DFT results

* HfO2 in No. 29, substitutional manganese on the hafnium site (Mn_Hf): DD-RSH-CAM (remark: this charge state isn't settled) nearest-neighbour distance dNN of Mn (neighbour: O), charge +3 1.85 Å, Mn dopant offset from the lattice site at q = +3 0.39 Å, nearest-neighbour distance dNN of Mn (neighbour: O), charge +1 1.87 Å, Mn dopant offset from the lattice site at q = +1 0.39 Å, nearest-neighbour distance dNN of Mn (neighbour: O), charge 0 1.85 Å, Mn dopant offset from the lattice site at q = 0 0.31 Å